| crystal | symmetry | functional | remark | result |
|---|---|---|---|---|
| CsWSbO<sub>6</sub> | Ima2, No. 46 | r2SCAN shifted to the HSE06 gap | - | onset of direct absorption at 1 per μm 4.62 eV; calculated onset above band gap 0.26 eV; onset of direct absorption at 10 per μm 4.81 eV; direct absorption at 589 nm 0.00 per μm; efficiency of an ideal solar cell 0.5 μm thick by direct absorption 0.0 % |
| Hf<sub>2</sub>Cu<sub>3</sub>Au | P4mm, No. 99 | r²SCAN | - | states at the Fermi level 0.32 per eV per atom |
| Sr2Ir2CuSi3 | Amm2 | r²SCAN | - | electrons per atom (filled shells, Ir 5d) 8.2; band centre from the Fermi level (filled shells, Ir 5d) -3.51 eV; electrons per atom (filled shells, Cu 3d) 9.8; band centre from the Fermi level (filled shells, Cu 3d) -3.29 eV; electrons per atom (filled shells, Si 3p) 3.3; band centre from the Fermi level (filled shells, Si 3p) -3.26 eV |
| monoclinic Al1 Ge1 La1 O5 | C2/c, monoclinic | r²SCAN | elastically unstable | elastic constant (C46) 26.1 GPa |
| CrMoO<sub>4</sub> | C2/c, No. 15 | HSE06 | - | calculated least direct gap 2.17 eV |
| Tm<sub>2</sub>Co<sub>7</sub>B<sub>3</sub> | P6/mmm, No. 191 | r²SCAN | - | energy of formation -0.37 eV per atom |
| Rb<sub>4</sub>Tb<sub>3</sub>NpS<sub>8</sub> | R-3m, No. 166 | r2SCAN+rVV10 | - | hole mass (in the ab plane) 1.4 m_e; hole mass (along c) 26 m_e |
| La<sub>2</sub>Ag<sub>4</sub>Zn<sub>3</sub>Ga | P-4m2, No. 115 | r²SCAN | - | electrons per atom (filled shells, Zn 3d) 10; band centre from the Fermi level (filled shells, Zn 3d) -7.43 eV; electrons per atom (filled shells, Ga 4s) 1.4; band centre from the Fermi level (filled shells, Ga 4s) -6.27 eV; electrons per atom (filled shells, Ga 4p) 2.7; band centre from the Fermi level (filled shells, Ga 4p) -2.38 eV |